Simulation summary

Compound	Space group	System	lab value	Theory	Calculated widest DOS gap near the Fermi level EF [eV]	Calculated HOMO-LUMO gap [eV]
GeSi3	P3m1	neutral point defect Si_{Ge} (site 3 of 3), 48-atom cell	-	r2SCAN	0.491	0.491
tetragonal WO3	P4/ncc	-	WO3 (phase not stated): band gap 2.7 eV (indirect, approximate)	r2SCANh	2.004	2.004